Computed values

PBE0-D3(BJ) run on gas-phase reaction SeCl(NMe2) → SeCl + NMe2 finished: d(Se-N) to the leaving ligand in the reactant = 1.777 Å, Σ(Wiberg-Mayer bond orders) to the leaving ligand = 1.09, relaxed bond force constant k_relaxed for the bond that dissociates = 354 N/m, net charge on the dissociating ligand in the undissociated reactant from Bader analysis = -0.27 e, electronic dissociation energy to frozen fragments = 259 kJ mol⁻¹
PBE0-D3(BJ) run on the gas-phase reaction SeH(NiPr2) → SeH + NiPr2 finished: d(Se-N) to the leaving ligand in the reactant = 1.828 Å, Σ(Wiberg-Mayer bond orders) to the leaving ligand = 0.97, relaxed bond force constant k_relaxed for the bond that dissociates = 302 N/m, net charge on the dissociating ligand in the undissociated reactant from Bader analysis = -0.33 e, electronic dissociation energy to frozen fragments = 232 kJ mol⁻¹
PBE0-D3(BJ) run on gas-phase reaction SeMe(NiPr2) → SeMe + NiPr2 finished: d(Se-N) to the leaving ligand in the reactant = 1.840 Å, Σ(Wiberg-Mayer bond orders) to the leaving ligand = 0.94, relaxed bond force constant k_relaxed for the bond that dissociates = 276 N/m, net charge on the dissociating ligand in the undissociated reactant from Bader analysis = -0.34 e, electronic dissociation energy to frozen fragments = 232 kJ mol⁻¹
PBE0-D3(BJ) run on gas-phase reaction SeH(NHtBu) → SeH + NHtBu finished: d(Se-N) to the leaving ligand in the reactant = 1.836 Å, Σ(Wiberg-Mayer bond orders) to the leaving ligand = 0.98, relaxed bond force constant k_relaxed for the bond that dissociates = 283 N/m, net charge on the dissociating ligand in the undissociated reactant from Bader analysis = -0.31 e, electronic dissociation energy to frozen fragments = 249 kJ mol⁻¹
PBE0-D3(BJ) run on gas-phase reaction SeH(NH2) → SeH + NH2 finished: d(Se-N) to the leaving ligand in the reactant = 1.843 Å, Σ(Wiberg-Mayer bond orders) to the leaving ligand = 1.00, relaxed bond force constant k_relaxed for the bond that dissociates = 282 N/m, net charge on the dissociating ligand in the undissociated reactant from Bader analysis = -0.32 e, electronic dissociation energy to frozen fragments = 264 kJ mol⁻¹